Simulation summary

Q: What does GGA-PBEsol give for CuPb₂As₃ (Cc) ((010) plane strained biaxially by +3%) (remark: without LO-TO splitting)?
A: The maximum zone-center phonon frequency (no LO-TO splitting) is 233 cm-1.

Task: estimate the PET-OMAD-S (machine-learned potential) result for MgPbSn2Te4 (P2/m) (remark: without LO-TO splitting).
Answer: maximum zone-center phonon frequency (no LO-TO splitting) 167 cm-1

Q: What does HSE give for PbMgC₂O₆ (R-3) (remark: without LO-TO splitting)?
A: The maximum zone-center phonon frequency (no LO-TO splitting) is 1478 cm-1.

Q: What does r²SCAN give for InCu2Sb (R-3m) (remark: without LO-TO splitting)?
A: The maximum zone-center phonon frequency (no LO-TO splitting) is 156 cm-1.

Q: What does DFT-LDA give for Ca₃AlO (Pm-3m) (uniaxial strain ε = -1% along [110]) (remark: doubtful: the k-mesh, or the interpolation on it, may be too coarse; without LO-TO splitting)?
A: The maximum zone-center phonon frequency (no LO-TO splitting) is 317 cm-1.

Task: estimate the r²SCAN result for CaCu₂SiS₄ (I-42m) (uniaxial strain ε = -0.8% along [100]) (remark: without LO-TO splitting).
Answer: maximum zone-center phonon frequency (no LO-TO splitting) 515 cm-1

Task: estimate the GGA-PBEsol result for VPt5 (Cmmm) (remark: without LO-TO splitting).
Answer: maximum zone-center phonon frequency (no LO-TO splitting) 220 cm-1

Q: What does SevenNet-l3i5 (machine-learned potential) give for Ba2Al3Ag (R-3m) (remark: without LO-TO splitting)?
A: The maximum zone-center phonon frequency (no LO-TO splitting) is 188 cm-1.